Simulation summary

HSE06 on r²SCAN geometries gives a Zn atom (bonded to 4 O at 1.95 to 2.05 Å) (the 2nd highest in coupling of 3 such) in a-InGaZnO (In:Ga:Zn = 1:1:4) (defect-free, melt-quenched sample 5) (remark: such values missed their lab check; a learned potential made the glass; the sign means little, as η is near 1) a QCC C_Q for Zn-67 of 14.7 MHz.
DFT-r2SCAN predicts that a Zn atom (bonded to 4 O; 3.67 Å from the defect) at an O vacancy holding two H (charge +2; as one H on metal and a hydroxyl; the missing O was bonded to 2 In, 1 Ga and 1 Zn; nearest metals In at 2.2 Å, Zn at 2.2 Å, In at 2.3 Å, Ga at 2.3 Å and In at 3.4 Å) in a-InGaZnO (In:Ga:Zn = 5:1:3) (remark: such values missed their lab check; a learned potential made the glass) has a QCC C_Q for Zn-67 of -28.0 MHz and an electric field gradient asymmetry parameter of 0.45.
LAK on r²SCAN geometries predicts that a Zn atom (bonded to 4 O; 2.87 Å from the defect) at an O vacancy holding two H (charge +2; as one H on metal and a hydroxyl; the missing O was bonded to 4 In; nearest metals In at 2.2 Å, In at 2.2 Å, In at 2.5 Å, Zn at 3.0 Å and In at 3.1 Å) in a-InGaZnO (In:Ga:Zn = 2:1:3) (remark: such values missed their lab check; a learned potential made the glass; includes a lasting rearrangement of the glass; the sign means little, as η is near 1) has a QCC C_Q for Zn-67 of -22.8 MHz.
DFT-r2SCAN gives a Zn atom (bonded to 3 O; to 4 O without the defect; 1.65 Å from the defect) at an O vacancy (charge 0; the missing O was bonded to 1 Ga and 2 Zn; nearest metals Zn at 1.6 Å, Zn at 1.6 Å, Ga at 1.6 Å, Zn at 3.2 Å and Zn at 3.4 Å) in Ga-Zn-O in the amorphous phase (Ga:Zn at. ratio 1:5) (remark: such values missed their lab check; a learned potential made the glass) a QCC C_Q for Zn-67 of 39.1 MHz and an electric field gradient asymmetry parameter of 0.30.
HSE06 on r²SCAN geometries predicts that a Zn atom (bonded to 4 O; 2.32 Å from the defect) at interstitial H (charge +1; as a hydroxyl; nearest metals Ga at 2.2 Å, Zn at 2.3 Å, Zn at 2.3 Å, Zn at 2.7 Å and Zn at 2.8 Å) in a-InGaZnO (In:Ga:Zn = 1:3:6) (remark: such values missed their lab check; a learned potential made the glass; includes a lasting rearrangement of the glass) has a QCC C_Q for Zn-67 of -14.5 MHz.
LAK on r²SCAN geometries gives a Zn atom (bonded to 4 O and 1 H; to 4 O without the defect; 1.80 Å from the defect) at an O vacancy holding one H (charge +1; as H on metal; the missing O was bonded to 2 In and 1 Zn; nearest metals Zn at 1.8 Å, In at 2.1 Å, In at 2.6 Å, In at 3.7 Å and Zn at 3.8 Å) in In-Zn-O in the amorphous phase (In:Zn at. ratio 2:1) (remark: such values missed their lab check; a learned potential made the glass; includes a lasting rearrangement of the glass) a QCC C_Q for Zn-67 of 19.7 MHz.
HSE06 on r²SCAN geometries gives a Zn atom (bonded to 4 O; 3.59 Å from the defect) at an O vacancy (charge 0; the missing O was bonded to 2 In and 2 Zn; nearest metals In at 1.7 Å, Zn at 1.7 Å, In at 2.4 Å, Zn at 2.7 Å and Zn at 3.1 Å) in amorphous In-Ga-Zn oxide (In:Ga:Zn = 5:1:6) (remark: such values missed their lab check; a learned potential made the glass) a QCC C_Q for Zn-67 of 17.9 MHz.
HSE06 on r²SCAN geometries gives a Zn atom (bonded to 4 O at 1.92 to 2.02 Å) in In-Zn-O in the amorphous phase (In:Zn at. ratio 5:1) (defect-free, melt-quenched sample 7) (remark: such values missed their lab check; a learned potential made the glass) a QCC C_Q for Zn-67 of -15.5 MHz.
DFT-r2SCAN gives a Zn atom (bonded to 4 O; 2.50 Å from the defect) at interstitial H (charge -1; as a hydroxyl; nearest metals Ga at 2.5 Å, Zn at 2.5 Å, Zn at 2.5 Å, Ga at 3.0 Å and Ga at 3.0 Å) in Ga-Zn-O in the amorphous phase (Ga:Zn at. ratio 2:1) (remark: such values missed their lab check; a learned potential made the glass; metals trap two of the electrons; includes a lasting rearrangement of the glass) a QCC C_Q for Zn-67 of -21.4 MHz and an electric field gradient asymmetry parameter of 0.85.
DFT-r2SCAN predicts that a Zn atom (bonded to 4 O at 2.03 to 2.06 Å) in In-Zn-O in the amorphous phase (In:Zn at. ratio 1:2) (defect-free, melt-quenched sample 7) (remark: such values missed their lab check; a learned potential made the glass) has a QCC C_Q for Zn-67 of 30.9 MHz and an electric field gradient asymmetry parameter of 0.21.
LAK on r²SCAN geometries gives a Zn atom (bonded to 4 O; to 5 O without the defect; 2.07 Å from the defect) at an O vacancy holding one H (charge -1; as H on metal; the missing O was bonded to 1 In and 3 Zn; nearest metals Zn at 1.7 Å, Zn at 1.9 Å, In at 2.0 Å, Zn at 2.1 Å and Zn at 3.3 Å) in a-InGaZnO (In:Ga:Zn = 3:1:2) (remark: such values missed their lab check; a learned potential made the glass; it may ionize in a larger cell; metals trap two of the electrons, and in HSE06 such forms are almost never as stable as charge +1) a QCC C_Q for Zn-67 of -15.9 MHz.
LAK on r²SCAN geometries gives a Zn atom (bonded to 3 O; to 4 O without the defect; 1.55 Å from the defect) at an O vacancy (charge 0; the missing O was bonded to 2 Ga and 2 Zn; nearest metals Zn at 1.5 Å, Ga at 1.5 Å, Zn at 2.3 Å, Ga at 2.3 Å and Ga at 3.5 Å) in a-InGaZnO (In:Ga:Zn = 1:3:2) (remark: such values missed their lab check; a learned potential made the glass; the sign means little, as η is near 1) a QCC C_Q for Zn-67 of 19.9 MHz.
HSE06 on r²SCAN geometries predicts that a Zn atom (bonded to 6 O; to 5 O without the defect; 2.80 Å from the defect) at interstitial H (charge -1; as a hydroxyl; nearest metals Zn at 2.4 Å, Zn at 2.5 Å, Ga at 2.6 Å, Ga at 2.7 Å and Zn at 2.7 Å) in amorphous Ga-Zn oxide (Ga:Zn = 1:1) (remark: such values missed their lab check; a learned potential made the glass; metals trap two of the electrons; includes a lasting rearrangement of the glass) has a QCC C_Q for Zn-67 of -27.5 MHz.
HSE06 on r²SCAN geometries gives a Zn atom (bonded to 5 O; 3.72 Å from the defect) at interstitial H (charge -1; as H on metal; nearest metals Zn at 1.6 Å, Zn at 1.8 Å, Zn at 2.2 Å, Zn at 3.3 Å and Zn at 3.3 Å) in amorphous In-Zn oxide (In:Zn = 1:5) (remark: such values missed their lab check; a learned potential made the glass; usually not the lowest form at this charge; includes a lasting rearrangement of the glass) a QCC C_Q for Zn-67 of 10.1 MHz.
DFT-r2SCAN gives a Zn atom (bonded to 4 O; to 3 O without the defect; 2.56 Å from the defect) at interstitial H (charge +1; as a hydroxyl; nearest metals Zn at 2.6 Å, In at 2.6 Å, Ga at 2.6 Å, In at 2.7 Å and Zn at 2.8 Å) in amorphous InGaZnO4 (remark: such values missed their lab check; a learned potential made the glass; includes a lasting rearrangement of the glass) a QCC C_Q for Zn-67 of 18.8 MHz and an electric field gradient asymmetry parameter of 0.58.
LAK on r²SCAN geometries predicts that a Zn atom (bonded to 4 O; 3.52 Å from the defect) (the higher in coupling of 2 such) at interstitial H (charge -1; as a hydroxyl; nearest metals Zn at 2.2 Å, Zn at 2.4 Å, Zn at 2.5 Å, Zn at 2.5 Å and Zn at 2.6 Å) in In-Zn-O in the amorphous phase (In:Zn at. ratio 1:3) (remark: such values missed their lab check; a learned potential made the glass; it may ionize in a larger cell; metals trap two of the electrons, and in HSE06 such forms are almost never as stable as charge +1) has a QCC C_Q for Zn-67 of 15.8 MHz.